* amorphous InGaZnO4 of low density (5.53 g/cm³), Ga atom (bonded to 4 O at 1.80 to 1.90 Å), defect-free, quenched sample 7: HSE06 on r2SCAN geometries (remark: such values missed their lab check; a learned potential made the glass) nuclear quadrupole coupling constant C_Q of ⁷¹Ga 34.7 MHz